DFT results

According to r2SCAN+rVV10, an M-phase (P21/c) ZrO2 (-111) film with 6 layers of metal ions and vacuum on both sides (2 × H2O on each surface, 1 Sr replacing Zr with 1 O vacancy per 44 Å², dopants in the midplane layers) (remark: not checked against measurements; sensitive to the arrangement of H) has an absolute change on doping in the vacuum-level difference between the two faces of 0.05 eV.